Calculated properties

Compound  Case  Functional  F height above the topmost atoms of the clean surface [Å]  d_min(F–Si) [Å]  d_min(F–Ta) [Å]  Shortest distance from this fluorine atom to another fluorine atom of the layer [Å]  QTAIM charge of F [e]
F in-diffusion saddle point for the Si termination of TaSi2(10-12)  4.9 F/nm² (5/cell), weakest-bound adatom, surface ↔ subsurface (≤ 2.15 Å deep), most stable site of each, rest on the surface  rev-vdW-DF2  -1.45  1.72  2.14  4.09  -0.94